Task: estimate the r²SCAN+SOC result for orthorhombic CaPtZn3 (Cmcm, no. 63) (remark: doubtful: it includes the strain energy of another functional's geometry).
Answer: formation energy per atom -0.50 eV/atom

Q: What does PET-OMat-S (machine-learned potential) give for a neutral As monovacancy (VAs) in tetragonal SrPd2SnAs (P4/nmm, no. 129) (30-atom cell, from the pure elements)?
A: The E_form is 1.22 eV.

Q: What does GGA-PBEsol give for the (100) surface of NbNiSi (P4/nmm) (3.5 Å film)?
A: The calculated Eg is 0.00 eV.

Task: estimate the GGA-PBEsol result for a neutral Ga vacancy (next to 1 N) in Ga2NAs (Cm) (32-atom cell).
Answer: DOS near EF (about ±0.4 eV) 0.164 states/eV per atom

Q: What does LDA give for the (010) surface of InAlSe2 (Cc) (8.7 Å film)?
A: The ionisation energy is 5.35 eV.

Task: estimate the LDA result for the (11-20) surface of GaAl3P2As2 (P3m1) (9.8 Å film).
Answer: ionisation energy 5.54 eV

Q: What does HSE give for a monoclinic Au2CuSn3(100) slab (C2/m, no. 12) (19.5 Å film)?
A: The calculated Eg is 0.00 eV.

Task: estimate the mBEEF result for orthorhombic Sc2HfNiCu2Al3 (Amm2, no. 38).
Answer: DOS near EF (about ±0.2 eV) 0.486 states/eV per atom